{"formula": "Re2P", "sg": "Pnma", "case": "r2SCAN structure, axes b < a < c", "xc": "r²SCAN", "specific Sharvin conductance, (111) plane [×10¹⁵ S/m²]": 0.566}
{"formula": "BaAl2Si2", "sg": "I4/mmm", "case": "r2SCAN structure", "xc": "GGA-PBEsol", "specific Sharvin conductance, (001) plane [×10¹⁵ S/m²]": 0.205, "specific Sharvin conductance, (100) plane [×10¹⁵ S/m²]": 0.233, "specific Sharvin conductance, (110) plane [×10¹⁵ S/m²]": 0.242, "specific Sharvin conductance, (101) plane [×10¹⁵ S/m²]": 0.234, "specific Sharvin conductance, (111) plane [×10¹⁵ S/m²]": 0.244}
{"formula": "W5Si3", "sg": "I4/mcm", "case": "r2SCAN structure", "xc": "HSE", "specific Sharvin conductance, (001) plane [×10¹⁵ S/m²]": 0.397, "specific Sharvin conductance, (100) plane [×10¹⁵ S/m²]": 0.463, "specific Sharvin conductance, (110) plane [×10¹⁵ S/m²]": 0.442, "specific Sharvin conductance, (101) plane [×10¹⁵ S/m²]": 0.427, "specific Sharvin conductance, (111) plane [×10¹⁵ S/m²]": 0.435}
{"formula": "LaPd2Sb2", "sg": "P4/nmm", "case": "r2SCAN structure", "xc": "r2SCAN + SOC", "specific Sharvin conductance, (001) plane [×10¹⁵ S/m²]": 0.240, "specific Sharvin conductance, (100) plane [×10¹⁵ S/m²]": 0.384, "specific Sharvin conductance, (110) plane [×10¹⁵ S/m²]": 0.373, "specific Sharvin conductance, (101) plane [×10¹⁵ S/m²]": 0.373, "specific Sharvin conductance, (111) plane [×10¹⁵ S/m²]": 0.365}
{"formula": "Nb3B4", "sg": "Immm", "case": "r2SCAN structure, axes a < b < c", "xc": "GGA-PBEsol", "specific Sharvin conductance, (001) plane [×10¹⁵ S/m²]": 0.630, "specific Sharvin conductance, (100) plane [×10¹⁵ S/m²]": 0.824, "specific Sharvin conductance, (010) plane [×10¹⁵ S/m²]": 0.733, "specific Sharvin conductance, (110) plane [×10¹⁵ S/m²]": 0.739, "specific Sharvin conductance, (101) plane [×10¹⁵ S/m²]": 0.816, "specific Sharvin conductance, (011) plane [×10¹⁵ S/m²]": 0.729}
{"formula": "vulcanite CuTe", "case": "r2SCAN structure, axes a < b < c", "xc": "r²SCAN", "remark": "without dispersion, so weakly bound layers or chains may lie too far apart; the lattice has imaginary phonons at 295 K in one or more functionals", "specific Sharvin conductance, (111) plane [×10¹⁵ S/m²]": 0.600}
{"formula": "LaPdIn2", "sg": "Cmcm", "case": "r2SCAN structure, axes a < c < b", "xc": "LAK", "specific Sharvin conductance, (111) plane [×10¹⁵ S/m²]": 0.419}
{"formula": "YAu2", "sg": "I4/mmm", "case": "r2SCAN structure", "xc": "r²SCAN", "specific Sharvin conductance, (001) plane [×10¹⁵ S/m²]": 0.491, "specific Sharvin conductance, (100) plane [×10¹⁵ S/m²]": 0.437, "specific Sharvin conductance, (110) plane [×10¹⁵ S/m²]": 0.450, "specific Sharvin conductance, (101) plane [×10¹⁵ S/m²]": 0.457, "specific Sharvin conductance, (111) plane [×10¹⁵ S/m²]": 0.458}
{"formula": "W2NiB2", "sg": "Immm", "case": "r2SCAN structure, axes a < b < c", "xc": "r²SCAN", "specific Sharvin conductance, (001) plane [×10¹⁵ S/m²]": 0.428, "specific Sharvin conductance, (100) plane [×10¹⁵ S/m²]": 0.431, "specific Sharvin conductance, (010) plane [×10¹⁵ S/m²]": 0.424, "specific Sharvin conductance, (110) plane [×10¹⁵ S/m²]": 0.436, "specific Sharvin conductance, (101) plane [×10¹⁵ S/m²]": 0.430, "specific Sharvin conductance, (011) plane [×10¹⁵ S/m²]": 0.424}
{"formula": "Au4Al", "sg": "P2_13", "case": "r2SCAN structure", "xc": "r2SCAN + SOC", "specific Sharvin conductance, (001) plane [×10¹⁵ S/m²]": 0.323, "specific Sharvin conductance, (110) plane [×10¹⁵ S/m²]": 0.331, "specific Sharvin conductance, (111) plane [×10¹⁵ S/m²]": 0.335}
{"formula": "L12 NbZn3", "sg": "Pm-3m", "xc": "LAK", "remark": "not checked against measurements", "specific Sharvin conductance, (001) plane [×10¹⁵ S/m²]": 0.489, "specific Sharvin conductance, (110) plane [×10¹⁵ S/m²]": 0.501, "specific Sharvin conductance, (111) plane [×10¹⁵ S/m²]": 0.473, "average Sharvin conductance per unit area over all plane orientations [×10¹⁵ S/m²]": 0.496}
{"formula": "Ni2Si", "sg": "Pnma", "case": "r2SCAN structure, axes b < a < c", "xc": "LAK", "specific Sharvin conductance, (111) plane [×10¹⁵ S/m²]": 0.652}
{"formula": "HfIrGe", "sg": "Pnma", "case": "r2SCAN structure, axes b < a < c", "xc": "LAK", "specific Sharvin conductance, (111) plane [×10¹⁵ S/m²]": 0.379}
{"formula": "LiPt", "sg": "P-6m2", "xc": "GGA-PBEsol", "remark": "not checked against measurements", "specific Sharvin conductance, (0001) plane [×10¹⁵ S/m²]": 0.274, "specific Sharvin conductance, (10-10) plane [×10¹⁵ S/m²]": 0.890, "specific Sharvin conductance, (11-20) plane [×10¹⁵ S/m²]": 0.944, "specific Sharvin conductance, (10-11) plane [×10¹⁵ S/m²]": 0.803, "average Sharvin conductance per unit area over all plane orientations [×10¹⁵ S/m²]": 0.773}
{"formula": "body-centered cubic V", "xc": "r2SCAN + SOC", "remark": "not checked against measurements", "specific Sharvin conductance, (001) plane [×10¹⁵ S/m²]": 2.19, "specific Sharvin conductance, (110) plane [×10¹⁵ S/m²]": 2.11, "specific Sharvin conductance, (111) plane [×10¹⁵ S/m²]": 2.11, "average Sharvin conductance per unit area over all plane orientations [×10¹⁵ S/m²]": 2.13}
{"formula": "L21 Ni2NbSn", "case": "r2SCAN structure", "xc": "HSE", "remark": "the lattice has imaginary phonons at 295 K in one or more functionals", "specific Sharvin conductance, (001) plane [×10¹⁵ S/m²]": 0.592, "specific Sharvin conductance, (110) plane [×10¹⁵ S/m²]": 0.603, "specific Sharvin conductance, (111) plane [×10¹⁵ S/m²]": 0.632}
{"formula": "Hf2PbC", "sg": "P63/mmc", "xc": "RPBE", "remark": "not checked against measurements", "specific Sharvin conductance, (0001) plane [×10¹⁵ S/m²]": 0.239, "specific Sharvin conductance, (10-10) plane [×10¹⁵ S/m²]": 0.655, "specific Sharvin conductance, (11-20) plane [×10¹⁵ S/m²]": 0.659, "specific Sharvin conductance, (10-11) plane [×10¹⁵ S/m²]": 0.647, "average Sharvin conductance per unit area over all plane orientations [×10¹⁵ S/m²]": 0.552}
{"formula": "Li4Sr3Sb4", "sg": "Immm", "case": "r2SCAN structure, axes a < b < c", "xc": "GGA-PBEsol", "remark": "without dispersion, so weakly bound layers or chains may lie too far apart", "specific Sharvin conductance, (001) plane [×10¹⁵ S/m²]": 0.0344, "specific Sharvin conductance, (100) plane [×10¹⁵ S/m²]": 0.0791, "specific Sharvin conductance, (010) plane [×10¹⁵ S/m²]": 0.119, "specific Sharvin conductance, (110) plane [×10¹⁵ S/m²]": 0.0983, "specific Sharvin conductance, (101) plane [×10¹⁵ S/m²]": 0.0772, "specific Sharvin conductance, (011) plane [×10¹⁵ S/m²]": 0.109}
{"formula": "Zr5Sn3B", "sg": "P6_3/mcm", "case": "r2SCAN structure", "xc": "r²SCAN", "specific Sharvin conductance, (0001) plane [×10¹⁵ S/m²]": 0.466, "specific Sharvin conductance, (10-10) plane [×10¹⁵ S/m²]": 0.184, "specific Sharvin conductance, (11-20) plane [×10¹⁵ S/m²]": 0.189, "specific Sharvin conductance, (10-11) plane [×10¹⁵ S/m²]": 0.402}
{"formula": "WAl12", "sg": "Im-3", "case": "r2SCAN structure", "xc": "HSE", "specific Sharvin conductance, (001) plane [×10¹⁵ S/m²]": 0.304, "specific Sharvin conductance, (110) plane [×10¹⁵ S/m²]": 0.318, "specific Sharvin conductance, (111) plane [×10¹⁵ S/m²]": 0.312}
{"formula": "D022 Al3Hf", "sg": "I4/mmm", "case": "D022 structure", "xc": "HSE", "remark": "not checked against measurements", "specific Sharvin conductance, (001) plane [×10¹⁵ S/m²]": 0.464, "specific Sharvin conductance, (100) plane [×10¹⁵ S/m²]": 0.517, "specific Sharvin conductance, (110) plane [×10¹⁵ S/m²]": 0.464, "specific Sharvin conductance, (101) plane [×10¹⁵ S/m²]": 0.511, "specific Sharvin conductance, (111) plane [×10¹⁵ S/m²]": 0.470, "average Sharvin conductance per unit area over all plane orientations [×10¹⁵ S/m²]": 0.489}
{"formula": "HfI3", "sg": "P6_3/mcm", "case": "r2SCAN structure", "xc": "r²SCAN", "remark": "without dispersion, so weakly bound layers or chains may lie too far apart", "specific Sharvin conductance, (0001) plane [×10¹⁵ S/m²]": 0.177, "specific Sharvin conductance, (10-10) plane [×10¹⁵ S/m²]": 0.0400, "specific Sharvin conductance, (11-20) plane [×10¹⁵ S/m²]": 0.0397, "specific Sharvin conductance, (10-11) plane [×10¹⁵ S/m²]": 0.138}
{"formula": "Rb3Au7", "sg": "Cmmm", "case": "r2SCAN structure, axes a < c < b", "xc": "HSE", "specific Sharvin conductance, (111) plane [×10¹⁵ S/m²]": 0.218}
{"formula": "CaZn2Ge2", "sg": "I4/mmm", "case": "r2SCAN structure", "xc": "r²SCAN", "specific Sharvin conductance, (001) plane [×10¹⁵ S/m²]": 0.282, "specific Sharvin conductance, (100) plane [×10¹⁵ S/m²]": 0.323, "specific Sharvin conductance, (110) plane [×10¹⁵ S/m²]": 0.325, "specific Sharvin conductance, (101) plane [×10¹⁵ S/m²]": 0.322, "specific Sharvin conductance, (111) plane [×10¹⁵ S/m²]": 0.324}